{"compound": "Zn2(TeO3)Cl2", "space_group": "Pccn, No. 56", "method": "r2SCAN+rVV10", "hole effective mass along the c axis [m_0]": 1.2, "m*_h,b [m_0]": 5.3, "hole effective mass along the a axis [m_0]": 7.0}